DFT results

Ga2ZnTi3 in No. 123 / r2SCAN / ε1 at 633 nm: 2.4 / Im(ε) at 633 nm: 17
InAu5Ag6 in No. 71 / r2SCAN / ε1 at 633 nm: -16 / Im(ε) at 633 nm: 5.3
zinc germanium diarsenide (ZnGeAs2) in No. 115 / r2SCAN / ε1 at 633 nm: 10 / Im(ε) at 633 nm: 6.7
AlGa5Rh6 in No. 71 / r2SCAN / ε1 at 633 nm: 4.2 / Im(ε) at 633 nm: 13
SnNiTe in No. 31 / r2SCAN / ε1 at 633 nm: 0.79 / Im(ε) at 633 nm: 39
RhPt3B2 in C2/m / r2SCAN / ε1 at 633 nm: -0.76 / Im(ε) at 633 nm: 17
SnPdRhMg in No. 216 / r2SCAN / ε1 at 633 nm: -1.7 / Im(ε) at 633 nm: 7.6
TiSiAs in No. 129 / r2SCAN / ε1 at 633 nm: 16 / Im(ε) at 633 nm: 15
Ag4InSb in F-43m / r2SCAN / ε1 at 633 nm: -6.1 / Im(ε) at 633 nm: 22
Zn2PtMg4 in No. 166 / r2SCAN / ε1 at 633 nm: -18 / Im(ε) at 633 nm: 24
Ag5Mg7Sr in No. 44 / r2SCAN / ε1 at 633 nm: -18 / Im(ε) at 633 nm: 6.2
Ga3Mg8Ge2 in No. 65 / r2SCAN / ε1 at 633 nm: 7.2 / Im(ε) at 633 nm: 30
Sc4NiZn2Ga in R-3m / r2SCAN / ε1 at 633 nm: 3.8 / Im(ε) at 633 nm: 16
IrRhMg4Si2 in No. 187 / r2SCAN / ε1 at 633 nm: 3.2 / Im(ε) at 633 nm: 11
Nb2MnCo9 in P4/mmm / r2SCAN / ε1 at 633 nm: 3.4 / Im(ε) at 633 nm: 37
Sn2RhNiCa2 in No. 26 / r2SCAN / ε1 at 633 nm: -3.1 / Im(ε) at 633 nm: 10
FeAgZn2 in R-3m / r2SCAN / ε1 at 633 nm: -10 / Im(ε) at 633 nm: 18
Al3GaAg3 in No. 176 / r2SCAN / ε1 at 633 nm: -28 / Im(ε) at 633 nm: 25
RhCe in No. 63 / r2SCAN / ε1 at 633 nm: 8.2 / Im(ε) at 633 nm: 24
Ru6CaAs4 in No. 187 / r2SCAN / ε1 at 633 nm: 1.2 / Im(ε) at 633 nm: 21
Zr3TiRh2 in P4mm / r2SCAN / ε1 at 633 nm: -1.5 / Im(ε) at 633 nm: 31
Cu2PdMg3 in No. 123 / r2SCAN / ε1 at 633 nm: -13 / Im(ε) at 633 nm: 12
Pt3Ti2Si4 in No. 64 / r2SCAN / ε1 at 633 nm: 3.8 / Im(ε) at 633 nm: 24
Pt9Ti2Y in No. 123 / r2SCAN / ε1 at 633 nm: 20 / Im(ε) at 633 nm: 37